Cr3As (Pm-3n) by r2SCAN meta-GGA => shear modulus 79 GPa, E 153 GPa
CuBS2 (Pna21) by r2SCAN meta-GGA => shear modulus 71 GPa, E 178 GPa
Co3ZnC (Pm-3m) by r2SCAN meta-GGA => shear modulus 109 GPa, E 279 GPa
orthorhombic Ca<sub>3</sub>CrO<sub>4</sub> (Pmmm, orthorhombic) by r2SCAN meta-GGA => shear modulus 79 GPa, E 194 GPa
orthorhombic Al<sub>2</sub>WO<sub>6</sub> (Pbcn, orthorhombic) by r2SCAN+U => shear modulus 60 GPa, E 162 GPa
rhombohedral trinickel diselenide (R32, rhombohedral) by r2SCAN meta-GGA => shear modulus 54 GPa, E 140 GPa
triclinic NiSO<sub>3</sub>·5H<sub>2</sub>O (P1, triclinic) by r2SCAN+rVV10 => shear modulus 20 GPa
trigonal Fe<sub>4</sub>RhPd (P3m1, trigonal) by r2SCAN meta-GGA => shear modulus 65 GPa, E 176 GPa